Computed values

[transition-state theory on PBEsol] a single Zr adatom at a B step (with a triangular microfacet) of Zr(0001) (remark: the same calculation in r2SCAN+rVV10 missed its lab check on barriers; only a scale, as the barrier is under 3 kT): rate per path of hopping on the terrace (25 °C) = 7.3e+11 s⁻¹, rate per path of hopping on the terrace (100 °C) = 8.2e+11 s⁻¹, rate per path of hopping on the terrace (250 °C) = 9.2e+11 s⁻¹, rate per path of hopping on the terrace (400 °C) = 9.9e+11 s⁻¹
[DFT (LDA)] perovskite-phase BaZrO3 with 1 magnesium substituted for zirconium and 1 oxygen vacancy for every 8 formula units, lowest arrangement found, stress-free, space group Cm, pseudocubic axes a ≤ b ≤ c (remark: the same calculation in r2SCAN+rVV10 missed its lab check; functionals disagree on whether it's polar; the cell is polar, so this may be a frozen ferroelectric's response): soft-mode frequency along a = 208 cm-1, soft-mode frequency along b = 208 cm-1, soft-mode frequency along c = 85 cm-1, soft-mode share of the ionic permittivity along a = 0.09, soft-mode share of the ionic permittivity along b = 0.09, soft-mode share of the ionic permittivity along c = 0.15
[rev-vdW-DF2] PF2 adsorbed on Al/Ru-terminated RuAl(110) (remark: this method missed its lab check): formation energy (against HF(g), PH3(g) and H2(g)) = -3.08 eV
[DFT-r2SCAN] interstitial-type O defect near the interface of an orthorhombic Hf0.5Zr0.5O2(100) layer on non-crystalline Al2O3, 4.4 Å into the amorphous Al2O3 from interface 1, bonded to 3 Al at charge 0, bonded to 3 Al at charge -2, Fermi level at the VBM of orthorhombic Hf0.5Zr0.5O2, against O2 molecules (remark: one site in one model; not converged with the cell's size; its depth differs with its charge; not checked against measurements): formation energy (charge -2) = 4.12 eV
[DFT-r2SCAN] a-InGaZnO (In:Ga:Zn = 2:3:1), O atom (neighbours Ga at 1.83 Å (which has 4 O), Zn at 1.95 Å (4 O), Zn at 1.98 Å (4 O); 2.85 Å from the defect) at an O vacancy with one H 3.9 Å away (charge -1; as H on metal; the missing O was bonded to 1 In, 2 Ga and 1 Zn; the metals nearest to the vacant site are Zn at 1.5 Å, Ga at 1.8 Å, Ga at 2.1 Å, Zn at 2.6 Å and In at 3.6 Å) (remark: not checked against measurements; a learned potential made the glass; metals trap two of the electrons, and in HSE06 such forms are almost never as stable as charge +1; without the cell's charged background, about 0.2 eV higher per unit of positive charge; with the core hole its sign may differ): initial-state O 1s binding-energy shift (relative to its element's mean in the defect-free film) = -0.34 eV, initial-state O 1s binding-energy shift (relative to the same atom without the defect) = -0.96 eV
[DFT-r2SCAN] amorphous indium-zinc oxide (1:5 In:Zn), O atom (of a hydroxyl; neighbours Zn at 2.04 Å (which has 4 O), Zn at 2.06 Å (4 O), Zn at 2.09 Å (4 O); H at 0.977 Å; 0.98 Å from the defect) at interstitial H (charge -1; as a hydroxyl; nearest metals Zn at 2.4 Å, Zn at 2.4 Å, Zn at 2.5 Å, Zn at 2.6 Å and Zn at 2.6 Å) (remark: not checked against measurements; a learned potential made the glass; it may ionize in a larger cell; metals trap two of the electrons, and in HSE06 such forms are almost never as stable as charge +1; includes a lasting rearrangement of the glass; without the cell's charged background, about 0.2 eV higher per unit of positive charge; with the core hole its sign may differ): initial-state O 1s binding-energy shift (relative to its element's mean in the defect-free film) = 1.11 eV, initial-state O 1s binding-energy shift (relative to the same atom without the defect) = 1.41 eV
[harmonic transition-state theory on RPBE//rev-vdW-DF2] reaction Ir(MeCp)(chd)* → Ir(cyclo[CH2CHCHCHCHCH])(MeCp)* + H* on Ir(211) precovered with 5.5 H per nm², 1.82 nm² cell, chd: 1,3-cyclohexadiene (remark: may be too fast, as any rise to the separated fragments isn't counted): log10 of the reaction probability per collision from the gas (300 °C, if the layer doesn't block it) = -9.0
[r²SCAN molecular dynamics] GaN (No. 186), primary knock-on nitrogen atom, wurtzite structure, bonded to 4 Ga, 192-atom cell at 0 K, kicked along [-0.79 -0.21 1 -0.34], 40° from pointing at a bonded neighbour, on a line that passes 1.2 Å from the Ga atom 1.5 Å ahead, one trajectory after a recoil of 42.8 eV: distance of the struck atom from its site (at 2.32 fs) = 0.56 Å, distance of the struck atom from its site (at 3.73 fs) = 0.88 Å, distance of the struck atom from its site (at 5.2 fs) = 1.18 Å, distance of the struck atom from its site (at 7.88 fs) = 1.71 Å, distance of the struck atom from its site (at 11.75 fs) = 2.45 Å, distance of the struck atom from its site (at 17.07 fs) = 2.96 Å
[DFT-HSE06] N on C's site with added H near the interface of nitrided SiO2 on the polar faces of 4H-SiC, 3.8 Å into the 4H-SiC from interface 1, the Si face, (0001), of 4H-SiC against nitrided SiO2 (remark: one site in one model; its depth differs with its charge; not checked against measurements): binding energy (positive if bound) relative to interstitial H 4.9 Å into the 4H-SiC (Fermi level at the VBM of 4H-SiC) = 0.16 eV
[DFT (LDA)] Ca/Ti co-doped rocksalt Al0.67Sc0.33N with 4.17% Ca and 4.17% Ti on the cation sites, stress-free, one quasi-random Al28Sc16Ti2Ca2N48 cell (remark: the same calculation in r2SCAN+rVV10 missed its lab check): energy relative to the wurtzite phase = -7.6 meV per formula unit
[HSE06 on r²SCAN geometries] a-InGaZnO (In:Ga:Zn = 2:1:3), Ga atom (bonded to 4 O at 1.83 to 1.89 Å), defect-free, quenched sample 6 (remark: such values missed their lab check; a learned potential made the glass): quadrupole coupling C_Q of ⁷¹Ga = 16.5 MHz
[DFT-r2SCAN] Ag (No. 225), La diffusion by exchange with a vacancy, on Ag's site, paired with a vacancy of Ag (remark: not checked against measurements): migration barrier (in all three dimensions) = 0.57 eV, top of the highest hop in which the guest moves (above the lowest guest-vacancy pair) = 0.09 eV, solute-vacancy binding energy (positive if they attract) = 0.41 eV
[r²SCAN on HSE06 geometries] monoclinic HfO2 (P21/c), Lu on Hf's site next to Ti on Hf's site, charge +1, spin 1, about C1 symmetry, nucleus: O with 3 Hf at 2.03 to 2.16 Å, 4.04 Å from the atom with the most spin (remark: in a test radical the isotropic part was over 25% off the all-electron value): isotropic ¹⁷O hyperfine coupling a = -8.73 MHz, axial ¹⁷O hyperfine coupling b (A∥ = a + 2b) = -7.13 MHz
[r²SCAN molecular dynamics] Si(100)-(2×1), with one F on each dimer atom, one impact of a neutral 25 eV F atom, incident along the normal, on a line that passes 1.31 Å from Si 2.5 Å below the top and 0.63 Å from Si 3.9 Å below the top, slab at 0 K, depths below the host's highest atom, negative above it (remark: one trajectory, not a mean): distance from the projectile to its nearest atom (at 23.9 fs) = 2.48 Å, distance from the projectile to its nearest atom (at 27.7 fs) = 1.98 Å, distance from the projectile to its nearest atom (at 41.4 fs) = 1.12 Å, distance from the projectile to its nearest atom (at 58.6 fs) = 2.00 Å, distance from the projectile to its nearest atom (at 213.6 fs) = 2.01 Å, distance from the projectile to its nearest atom (at 344.8 fs) = 1.50 Å
[B3LYP-D4/C-PCM with 12 explicit outer waters] aqueous [Ru(C2H4NO2)(OH)3(H2O)] complex, octahedral, triplet, ligand bound by 1 amine N and 1 carboxyl O; ligand, in any protonation state: glycinate: mean bond length from Ru to the ligand's carboxyl O = 2.040 Å, mean bond length from Ru to the ligand's amine N = 2.068 Å, mean bond length from Ru to hydroxide = 1.952 Å, mean bond length from Ru to water = 2.095 Å, number of hydrogen bonds donated to the outer waters = 5, number of hydrogen bonds accepted from the outer waters = 5
[PBEsol on HSE06 geometries] OZn, Al-Cu pair (Al(Zn)–Cu(Zn)), charge +1, spin 1/2, about Cs symmetry, nucleus: Cu with 4 O at 1.92 to 2.18 Å, part of the defect and with the most spin (remark: not checked against measurements): quadrupole coupling eQVzz/h of ⁶³Cu = 82.2 MHz
[DFT-r2SCAN] TeZn (No. 216), in shear on (111) along [-1-12], other stresses relaxed: true shear stress (at 21% shear strain) = 5.00 GPa, true shear stress (at 24.5% shear strain) = 5.74 GPa, true shear stress (at 28% shear strain) = 6.34 GPa, true shear stress (at 31.5% shear strain) = 6.63 GPa, true shear stress (at 33.2% shear strain) = 6.60 GPa, true shear stress (at 35% shear strain) = 6.20 GPa
[ωB97M-V//ωB97X-D3(BJ)] gas-phase dissociation MnCp(CO)2(PF3) → MnCp(CO)2 + PF3 (remark: not checked against measurements; the double hybrid and the other functionals disagree; a ground state's spin is unsure): bond dissociation energy at 0 K = 1.83 eV
[rev-vdW-DF2] PtCl2(CO)2 adsorbed on Si-terminated PtSi(011) (axes b < a < c) precovered with 3.8 CH3 per nm², 1.58 nm² cell (remark: this method missed its lab check on clean surfaces; the layer rearranges into a higher form than its reference, and a lower one may exist; an adsorbed state may be short-lived; it may split as it lands; a pose with a barely broken bond is lower): change in adsorption energy from the clean surface (positive if weaker) = 1.15 eV
[B3LYP-D4/C-PCM] aqueous-phase germanium–silicon bond oxidation of Ge(SiH3)2(OH)-SiH3 (a model cluster for SiGe) with H2O2 as the oxidant and F⁻ present, 3 further explicit waters, etchant at 1 mol/L, its parts already together, multistep oxidation (remark: this method missed its lab check; ωB97M-V's barriers for Ge and SiGe are far above those from measured etch rates): Gibbs energy rise at 25 °C (between the two points that set ωB97M-V's barrier) = 56.0 kJ/mol
[RPBE//rev-vdW-DF2] SiH3Cl(ads) → SiH2Cl(ads) + H(ads) on WSi2(112) (tetragonal, Si termination, F precoverage 16.9 nm⁻²), 1.24 nm² cell (remark: the surface itself rearranges; the layer has a lower arrangement that the search missed; the barrier may be too high, as the path starts above the reactants' lowest state; the layer rearranges into a higher form than its reference, and a lower one may exist; may include a further rebuilding of the surface; the reactant is unbound in this method, so this means little): activation barrier from the adsorbed reactant = 3.26 eV
[DFT-r2SCAN] amorphous Ga-Zn oxide (Ga:Zn = 5:1), Zn atom (bonded to 6 O at 1.95 to 2.39 Å), defect-free, quenched sample 5 (remark: such values missed their lab check; a learned potential made the glass): quadrupole coupling C_Q of ⁶⁷Zn = 12.8 MHz, field-gradient asymmetry η = 0.69
[DFT-HSE06] H at an interstitial site in amorphous In-Ge oxide (In:Ge = 5:1 at. ratio), mean over sites, Fermi level at the conduction band minimum, against ½H2 (remark: a learned potential made the glass; not checked against measurements; some of its traps are shallow in r2SCAN, and may ionise in a larger cell): formation energy (charge -1) = 0.75 eV
[DD-r²SCAN] monoclinic O2Zr, Ti-on-Zr substitution, net spin 0 μB at charge 0 and 1 μB at charge -1 (remark: such barriers missed their lab check, and real ones can be far lower): classical capture barrier from the configuration-coordinate curves (electron capture at charge 0) = 0.20 eV, Marcus capture barrier (electron capture at charge 0) = 0.21 eV
[ωB97M-V/C-PCM//B3LYP-D4] Si-Si bond cleavage in SiF3-SiH2SiH3 (a cluster model of silicon) by HF2⁻ in aqueous solution, 3 further explicit waters, etchant at 1 mol/L, an alternative to the lowest path found, associative path (remark: this method missed its lab check; rough, as a constrained structure stands in for a saddle): Gibbs energy barrier at 25 °C (largest rise from the reactants or any minimum reached first) = 62.1 kJ/mol
[r²SCAN molecular dynamics] GaAs(110) with every top-layer Ga capped by one OH group and every top-layer As capped by one H, recoil ejection of OH from the surface, kick along the outward normal to the group OH as a whole, which has 1 O-Ga bond to the surface and whose O lies 0.49 Å below the highest atom, 1.35 nm² cell at 0 K (remark: not checked against measurements; the threshold for a recoil of one of its atoms alone could be quite different): threshold recoil energy = 4.64 eV, ratio of the threshold recoil energy to the frozen-atom removal energy = 1.10
[DFT-r2SCAN] ordered In0.25Al0.75As (No. 215), Rh-on-In substitution, an ordered alloy: Bader charge of the Rh atom (defect charge +2) = -0.02 e, Bader charge of the Rh atom (defect charge +1) = -0.01 e, Bader charge of the Rh atom (defect charge -1) = 0.03 e, Bader charge of the Rh atom (defect charge -2) = -0.11 e
[DFT-r2SCAN] amorphous gallium-zinc oxide (1:1 Ga:Zn), Ga atom (bonded to 4 O; 2.58 Å from the defect) at interstitial H (charge +1; as a hydroxyl; nearest metals Zn at 2.5 Å, Ga at 2.5 Å, Ga at 2.5 Å, Ga at 2.6 Å and Zn at 2.8 Å) (remark: such values missed their lab check; a learned potential made the glass; includes a lasting rearrangement of the glass): quadrupole coupling C_Q of ⁷¹Ga = 8.9 MHz, field-gradient asymmetry η = 0.80
[PBE0-D3(BJ)//ωB97X-D3(BJ)] vapor-phase conversion of RhHCl2 and BH3 into RhH2Cl and BH2Cl by exchange of ligands (remark: not checked against measurements): reaction enthalpy at 298 K = -66.6 kJ/mol
[PBEsol ΔSCF on r²SCAN+rVV10 geometries] bare Si0.5Ge0.5(100), with buckled dimers (p(2×2)), Si atom (in ClH2Si; bonded to 2 H and Cl, and to Ge of the surface) of reacted SiH2Cl2 (split into ClH2Si (on Ge) and Cl (on Si)), coverage 0.82 per nm² (remark: its lab check passed, but had no case like this; one random arrangement of the alloy; other products may be lower): core-level Si 2p3/2 binding energy (from the vacuum level of the adsorbate-free surface, calibrated to one measured line) = 105.83 eV, core-level Si 2p3/2 binding-energy shift (relative to the substrate's own line) = 1.54 eV
[PBEsol ΔSCF on r²SCAN geometries] cubic O3Y2, Si-vacancy pair (Si(Y)–v(O)), charge +3, on the Y site with 6 O at 2.25 to 2.33 Å, atom: Y with 5 O at 2.13 to 2.49 Å, 2.4 Å from the defect (remark: such values missed their lab check, which had only other elements): core-level Y 3d binding-energy shift (relative to the same site in the perfect crystal) = 1.17 eV, core-level Y 3d binding-energy shift (relative to the mean over Y's sites in the perfect crystal) = 1.24 eV
[optB88-vdW//rev-vdW-DF2] the reaction MoO2(acac)2(g) + Al(CH3)3(g) → Mo(s) + Al(acac)(CH3)2(g) + 1/2 CH3C(O)CHCCH2(g) + 7/2 HCHO(g), acac: acetylacetonate (remark: this method missed its lab check, putting depositions too far uphill): electronic reaction energy = 4.35 eV, reaction free energy with each gas at 1 bar (200 °C) = 1.82 eV, reaction free energy with each gas at 1 bar (300 °C) = 1.36 eV, reaction free energy with each gas at 1 bar (400 °C) = 0.90 eV